Compound  Space group  Functional  Result
Bi<sub>16</sub>O<sub>25</sub>  P1  r2SCAN  mass density 8.91 g/cm3; energy relative to competing phases 23 meV per atom; atomisation energy per atom 3.86 eV atom⁻¹
AcO  P-3m1  r²SCAN+rVV10  mass density 7.62 g/cm3; atomisation energy per atom 6.31 eV atom⁻¹; total DOS at the Fermi energy 0.185 per eV per atom
Ba8Pd11  R-3m  r2SCAN  mass density 7.46 g/cm3; energy relative to competing phases 133 meV per atom; atomisation energy per atom 3.71 eV atom⁻¹; total DOS at the Fermi energy 0.32 per eV per atom
BaCuInS<sub>3</sub>  Pmn2<sub>1</sub>  r²SCAN+rVV10  mass density 4.64 g/cm3; atomisation energy per atom 4.20 eV atom⁻¹
Li<sub>8</sub>PbCd<sub>3</sub>Sn<sub>4</sub>S<sub>15</sub>  Pm  r2SCAN  mass density 3.52 g/cm3; atomisation energy per atom 3.40 eV atom⁻¹
TlBaBi<sub>2</sub>Nb<sub>3</sub>O<sub>12</sub>  R32  r2SCAN  mass density 6.10 g/cm3; atomisation energy per atom 5.62 eV atom⁻¹
Hg<sub>3</sub>SeS<sub>2</sub>  Cc  r²SCAN+rVV10  mass density 7.73 g/cm3; energy relative to competing phases 38 meV per atom; atomisation energy per atom 2.05 eV atom⁻¹
AgCuSiSe<sub>3</sub>  Cc  r²SCAN+rVV10  mass density 5.44 g/cm3; energy relative to competing phases 39 meV per atom; atomisation energy per atom 3.68 eV atom⁻¹